Compound, Space group, Theory, Average distance from the Pt site to its 10 nearest neighbors [Å]
Ge4PdPt3, "Pm, No. 6", PBEsol, 2.731
CoGe3Pt3Si, "Pm, No. 6", PBEsol, 2.685
ordered PtSi0.25Ge0.75, "Pm, No. 6", PBEsol, 2.719